Calculated properties

Q: What does LDA give for intermetallic Ta2W (No. 69) (+0.75% uniaxial strain along [100])?
A: The DOS within ~0.2 eV of EF is 0.866 states/eV per atom, the average vF is 5.998 10⁵ m/s, the strain energy is 0.720 meV atom⁻¹ and the σ_uniaxial (tensile > 0) is 1.887 GPa.

Q: What does LDA give for the vanadium tungsten silicide VWSi4 (No. 12) (+3% uniaxial strain along [010])?
A: The DOS within ~0.2 eV of EF is 0.329 states/eV per atom.

Q: What does PBE give for the cobalt nickel silicide Co2NiSi6 (No. 164)?
A: The DOS within ~0.2 eV of EF is 0.220 states/eV per atom.

Task: estimate the r2SCAN+rVV10 result for WTi3Si3Ge (No. 6).
Answer: DOS within ~0.2 eV of EF 0.451 states/eV per atom

Q: What does SCAN give for ordered Li2Sn0.5Si0.5P2 (No. 38) (at 6 GPa)?
A: The DOS within ~0.2 eV of EF is 0.170 states/eV per atom.

Task: estimate the PBE+D3(BJ) result for VSSe (No. 187).
Answer: DOS within ~0.2 eV of EF 0.510 states/eV per atom, spin polarization near the Fermi level -26.10 % and largest single-site spin moment (m_max) 0.760 μ_B

Task: estimate the r2SCAN result for intermetallic Ti2Ru4IrAl3 (No. 99).
Answer: DOS within ~0.2 eV of EF 0.453 states/eV per atom

Q: What does revPBE give for the vanadium iron carbide VFeC (No. 156) (-0.8% uniaxial strain along [0001])?
A: The DOS within ~0.2 eV of EF is 0.921 states/eV per atom, the average vF is 2.243 10⁵ m/s, the spin polarization near the Fermi level is 21.11 %, the largest single-site spin moment (m_max) is 1.297 μ_B, the strain energy is 0.637 meV atom⁻¹ and the σ_uniaxial (tensile > 0) is -2.231 GPa.

Task: estimate the LDA result for TaAl2 (P6/mmm).
Answer: DOS within ~0.2 eV of EF 0.611 states/eV per atom and average vF 4.256 10⁵ m/s

Task: estimate the PBEsol result for ordered Hf0.5Ti0.5B (No. 11) (+1% biaxial strain in the (001) plane, other dimensions held).
Answer: DOS within ~0.2 eV of EF 0.523 states/eV per atom

Task: estimate the LDA result for rock-salt titanium(III) nitride.
Answer: DOS within ~0.2 eV of EF 0.394 states/eV per atom, average vF 7.419 10⁵ m/s, GH 212.0 GPa, Young's modulus (Voigt–Reuss–Hill average) 520.7 GPa, C11 688.0 GPa and C12 135.1 GPa
As measured, TiN (Fm-3m) has a shear modulus of 173 GPa (Brillouin scattering), a Young's modulus of 440 GPa, a C11 of 631 GPa (cubic) and a C12 of 165 GPa (cubic).

Task: estimate the LDA result for GaAlNSb (P3m1).
Answer: DOS within ~0.2 eV of EF 0.264 states/eV per atom

Task: estimate the PBEsol result for the niobium molybdenum nitride NbMo3N4 (No. 187) (-1% biaxial strain in the (10-10) plane).
Answer: DOS within ~0.2 eV of EF 0.331 states/eV per atom, strain energy 5.073 meV atom⁻¹ and avg. in-plane stress (+ = tension) -8.016 GPa

Task: estimate the LDA result for a sheet of SnGeTe4.
Answer: DOS within ~0.2 eV of EF 0.612 states/eV per atom

Task: estimate the PBE result for the vanadium tantalum niobium nitride VTa2NbN4 (No. 156) (at 4.5 GPa).
Answer: DOS within ~0.2 eV of EF 0.348 states/eV per atom

Task: estimate the PBEsol result for cubic Laves phase CaPt2.
Answer: DOS within ~0.2 eV of EF 0.706 states/eV per atom

Q: What does WC give for WMoC (P3m1) (-1.5% uniaxial strain along [1-100])?
A: The DOS within ~0.2 eV of EF is 0.474 states/eV per atom, the average vF is 6.504 10⁵ m/s, the strain energy is 3.909 meV atom⁻¹ and the σ_uniaxial (tensile > 0) is -6.341 GPa.

Q: What does LDA give for CrCoSeTe (No. 156)?
A: The DOS within ~0.2 eV of EF is 0.970 states/eV per atom, the average vF is 2.393 10⁵ m/s, the spin polarization near the Fermi level is -13.72 % and the largest single-site spin moment (m_max) is 3.102 μ_B.

Task: estimate the r2SCAN+SOC result for the hafnium molybdenum nitride HfMo3N4 (No. 164).
Answer: DOS within ~0.2 eV of EF 0.355 states/eV per atom

Q: What does PBE give for B2 ScRu (+3% biaxial strain in the (111) plane)?
A: The DOS within ~0.2 eV of EF is 0.969 states/eV per atom, the average vF is 4.823 10⁵ m/s, the strain energy is 17.38 meV atom⁻¹ and the avg. in-plane stress (+ = tension) is 5.370 GPa.

Task: estimate the LDA result for HfZn2Ge (P4/mmm).
Answer: DOS within ~0.2 eV of EF 0.344 states/eV per atom and average vF 7.557 10⁵ m/s

Q: What does r2SCAN give for the tantalum tungsten telluride TaWTe8 (No. 89)?
A: The DOS within ~0.2 eV of EF is 0.303 states/eV per atom.

Q: What does r2SCAN+rVV10 give for ordered In0.75Ga0.25Se (No. 65) (+3% uniaxial strain along [001], other dimensions held)?
A: The DOS within ~0.2 eV of EF is 0.353 states/eV per atom.

Q: What does r2SCAN give for intermetallic TaMo (No. 65)?
A: The DOS within ~0.2 eV of EF is 0.691 states/eV per atom and the average vF is 6.781 10⁵ m/s.

Q: What does r2SCAN give for intermetallic Ag2CuSn (No. 31)?
A: The DOS within ~0.2 eV of EF is 0.262 states/eV per atom.

Q: What does PBEsol give for hcp Pd (P63/mmc)?
A: The DOS within ~0.2 eV of EF is 2.314 states/eV per atom and the average vF is 2.323 10⁵ m/s.

Task: estimate the rSCAN result for the tantalum molybdenum nitride TaMo2N3 (No. 187).
Answer: DOS within ~0.2 eV of EF 0.429 states/eV per atom

Task: estimate the PBE result for a two-dimensional (2D) nanosheet of iron monoselenide (+2% uniaxial strain along a shortest lattice vector) (remark: doubtful).
Answer: DOS within ~0.2 eV of EF 0.703 states/eV per atom, strain energy 1.804 meV atom⁻¹ and σ2D (uniaxial, tensile positive) 0.910 N/m

Q: What does PBEsol give for ordered Hf0.5Ti0.5Si0.5Ge0.5 (No. 25) (at 6 GPa)?
A: The DOS within ~0.2 eV of EF is 0.521 states/eV per atom.

Q: What does r2SCAN+rVV10 give for a two-dimensional (2D) nanosheet of HfSnSe2Te2?
A: The DOS within ~0.2 eV of EF is 0.227 states/eV per atom.

Q: What does LDA give for TiHfCN (P4/mmm) (+0.5% biaxial strain in the (001) plane)?
A: The DOS within ~0.2 eV of EF is 0.279 states/eV per atom, the average vF is 6.908 10⁵ m/s, the strain energy is 1.139 meV atom⁻¹ and the avg. in-plane stress (+ = tension) is 3.613 GPa.

Q: What does PBEsol give for Zr4C3N (No. 221) (on the lattice of Ti4C3N)?
A: The DOS within ~0.2 eV of EF is 0.166 states/eV per atom.